Simulation summary

B3LYP-D4/C-PCM with no outer waters run on [Ag(HSO4)(H2O)3] in aqueous solution, roughly tetrahedral, singlet, ligand bound by 1 sulfuryl O, protonated at sulfuryl O; ligand, in any protonation state: sulfate finished: bond length from Ag to the ligand's sulfuryl O = 2.514 Å, shortest bond length from Ag to water = 2.292 Å, longest bond length from Ag to water = 2.578 Å